DFT results

According to PBE, Mn6AgGe4 in R-3m has a largest on-site spin moment of 2.460 μ_B.

According to r2SCAN, Cu2V3BiO8 in P-1 has a largest on-site spin moment of 1.690 μ_B.

At the PBEsol level, cubic perovskite RbMnF3 (-4.5% (001) biaxial strain, out-of-plane dimension fixed) shows a largest on-site spin moment of 4.330 μ_B and a mean biaxial stress (tension positive) of -10.09 GPa.

According to PBE, Mn4NiP in Pccm has a largest on-site spin moment of 2.430 μ_B.